At the DFT-r2SCAN level, Ta substituting for Zr (13-fold site) in Zr4MoIn3 (P4/mmm) (1 in 16) shows a density of states within about 0.4 eV of the Fermi level of 0.599 states/eV per atom.
According to r2SCAN+SOC, Au substituting for Pd (AuPd) in Y-Pt-Pd compound YPt<sub>5</sub>Pd<sub>2</sub> (Pbam) (on 1 of 8 sublattice sites) has a density of states within about 0.4 eV of the Fermi level of 0.897 states/eV per atom.